Simulation summary

With PBE+U, we obtain for monoclinic Li1 Mn1 O7 P2 (P21, No. 4) an a of 4.803 Å, a lattice parameter b of 8.351 Å, a lattice parameter c of 7.116 Å and a cell angle beta (conventional cell) of 108.8 °. With PBE+D3(BJ), we obtain for monoclinic Cl4 Ga1 Li1 (C2/m, No. 12) an a of 11.86 Å, a lattice parameter b of 3.555 Å, a lattice parameter c of 6.117 Å, a ρ_calc of 2.871 g/cm3, an average nearest-neighbor distance ⟨dNN⟩ of 2.382 Å and a cell angle beta (conventional cell) of 101.5 °. Calculations on Hf3NiSi4 (Pm) with DFT (PBEsol) yield an a of 5.083 Å, a lattice parameter b of 3.771 Å, a lattice parameter c of 6.706 Å, a ρ_calc of 9.290 g/cm3, an average nearest-neighbor distance ⟨dNN⟩ of 2.468 Å and a cell angle beta (conventional cell) of 100.8 °. Calculations on monoclinic Cr1 Mo2 N6 W3 (C2/m, No. 12) (+1.2% biaxial strain in the (001) plane) with DFT (PBE) yield an a of 12.47 Å, a lattice parameter b of 2.898 Å, a lattice parameter c of 7.460 Å, a ρ_calc of 12.01 g/cm3, an average nearest-neighbor distance ⟨dNN⟩ of 2.152 Å and a shortest N–neighbor distance in the first coordination shell of 2.125 Å.